trigonal Y<sub>3</sub>Mg<sub>4</sub>In<sub>7</sub>Sn<sub>4</sub>N<sub>18</sub> (space group P3); r2SCAN meta-GGA; shear modulus G: 62 GPa; E: 160 GPa
orthorhombic CaTm<sub>5</sub>MgS<sub>8</sub> (space group Cmc2<sub>1</sub>); r2SCAN, for the best-conducting or the mean polarisation; lowest plasmon excitation energy (polarization-averaged or polarized along the best-conducting direction): 1.94 eV
monoclinic GaAl<sub>3</sub>P<sub>4</sub> (space group Cm); HSE06 hybrid DFT; calculated direct gap E<sub>g</sub>^dir: 2.48 eV; calculated SOC-corrected band gap: 2.36 eV
InGa7N8 (space group Cm); r2SCAN meta-GGA; mass density: 6.26 g/cm³; energy above the convex hull of competing phases: 30 meV atom⁻¹; energy of cohesion: 4.34 eV/atom
Mg3Ni4O8 (space group R-3m); r2SCAN+U; V/N: 9.6 Å³ per atom
rhombohedral Mg<sub>2</sub>Cd<sub>2</sub>InAsSe<sub>4</sub> (space group R3m), (11-20) surface plane; r2SCAN meta-GGA; E<sub>vac</sub> − E<sub>VBM</sub>: 5.72 eV
trigonal MgZnO<sub>2</sub> (space group P3m1), (11-20) surface plane; r2SCAN meta-GGA; surface energy σ: 1.35 J m-2
hexagonal Re<sub>2</sub>OsB<sub>6</sub> (space group P6<sub>3</sub>/mmc); GGA-PBEsol; ρ(300 K): 7.7 uOhm cm
monoclinic Ca<sub>5</sub>P<sub>8</sub> (space group C2/m); HSE06 hybrid DFT; κ<sub>ph</sub> at room temperature along the most thermally conductive direction, from the BTE at the HSE06 level: 5.35 W/(m K)
monoclinic Ca<sub>7</sub>(CN<sub>2</sub>)<sub>3</sub>F<sub>8</sub> (space group C2/m); r2SCAN meta-GGA; r2SCAN-calculated ε<sub>inf</sub>: 2.68
Y2CF2 (space group P63mc), temperature: 300, mass of: Y, mass: 175.0; Boltzmann equation in r2SCAN, with Y's mass set to 175; Tr(κ<sub>ph</sub>)/3 at room temperature from the phonon Boltzmann equation at the r2SCAN level, with one atomic species assigned a different mass: 5.14 W/(m K); largest principal value of the r2SCAN BTE lattice thermal conductivity tensor at room temperature with the mass of one element artificially altered: 6.78 W/(m K); lattice thermal conductivity along the least conductive direction at room temperature (BTE, r2SCAN, one element's atomic mass modified): 1.86 W/(m K); κ<sub>lat</sub> anisotropy ratio (max/min) at room temperature from the r2SCAN phonon BTE with mass substitution on a single element: 3.65; mean phonon thermal conductivity of the isotopically pure crystal at room temperature from the Boltzmann transport equation in r2SCAN, with the mass of one element altered: 5.14 W/(m K); mean relative phonon linewidth at room temperature (BTE, r2SCAN, one element's mass changed): 2.54 %
Cu2MoO4 (space group I-4); r2SCAN+U; calculated band gap E<sub>g</sub>: 0.89 eV